First-principles data

## bare silicon (001) wafer surface, 2×1 reconstructed, reaction Si2H6(g) → Si2H5* + H* (dissociative adsorption) at neighbouring atoms of two dimers in one row (bare Ge and bare Ge), 2.36 nm² slab cell
r²SCAN+rVV10 results
remark: not checked against measurements; a state with two lone dangling bonds may have a lower, spin-polarized form
reaction energy (from the separated reactants to the product): -1.79 eV

## MeOH adsorbed on fluorinated monoclinic HfO2(-111), with 18.3 F per nm², molecular adsorbate, areal density 0.76 nm⁻²
r²SCAN+rVV10 results
remark: not checked against measurements; the surface is metastable, as it has a lower form; a bond of the surface opens
adsorption energy (negative if bound): -1.34 eV